Simulation summary

formula & case & theory & remark & ⁶⁷Zn C_Q [MHz] \\
\hline
amorphous InGaZnO4 of low density (5.24 g/cm³) & Zn atom (bonded to 5 O at 1.99 to 2.15 Å), defect-free, quenched sample 5 & HSE06 on r²SCAN geometries & such values missed their lab check; a learned potential made the glass & 13.5 \\